Simulation summary

- HfCr2N in P4/nmm: r²SCAN (remark: without LO-TO splitting) highest-frequency Γ mode without LO–TO splitting 576 cm⁻¹
- Sr2PN in Cm: r²SCAN average nearest-neighbor distance for nitrogen atoms 2.069 Å, average nearest-neighbor distance for phosphorus atoms 2.297 Å
- LaNi2PN in Cmcm: r²SCAN N(E) within ~0.2 eV of EF 0.620 states/eV per atom
- HfCuGe in P63mc, using the HfCuSn cell parameters: PET-OMat-S (machine-learned potential) lowest optical phonon frequency at Γ (imaginary shown as negative) 78.91 cm⁻¹